According to r²SCAN, an O atom (neighbours Ga at 1.94 Å (which has 4 O), Ga at 1.98 Å (4 O), Zn at 2.03 Å (4 O), In at 2.32 Å (4 O); 3.52 Å from the defect) at an O vacancy holding one H (charge 0; as H on metal; the missing O was bonded to 1 In and 2 Ga; nearest metals Ga at 1.7 Å, In at 2.3 Å, Ga at 2.5 Å, Ga at 3.5 Å and Zn at 3.6 Å) in InGaZnO4 in a low-density amorphous state at 5.53 g/cm³ (remark: not checked against measurements; a learned potential made the glass; it may ionize in a larger cell; this form is never the stable one in HSE06) has a ¹⁷O a_iso of -105 MHz, a ¹⁷O hyperfine principal value (smallest in magnitude) of -93.0 MHz, a ¹⁷O HFC tensor principal value of intermediate magnitude of -94.0 MHz and an oxygen-17 principal hyperfine parameter A of largest magnitude of -128 MHz. At the r²SCAN level, an O atom (neighbours Zn at 1.89 Å (which has 3 O), Zn at 1.95 Å (4 O), Zn at 1.96 Å (4 O), Zn at 2.06 Å (4 O); 2.47 Å from the defect) at interstitial H (charge 0; as H on metal; nearest metals Zn at 1.8 Å, Zn at 1.9 Å, Zn at 2.2 Å, Zn at 2.6 Å and Zn at 2.8 Å) in amorphous gallium zinc oxide with an atomic Ga:Zn ratio of 1:1 (remark: a learned potential made the glass; the structure isn't a minimum in HSE06; this form is never the stable one in HSE06) shows a ¹⁷O a_iso of -23.0 MHz, a ¹⁷O hyperfine principal value (smallest in magnitude) of -0.6 MHz, a ¹⁷O HFC tensor principal value of intermediate magnitude of -0.8 MHz and an oxygen-17 principal hyperfine parameter A of largest magnitude of -67.6 MHz.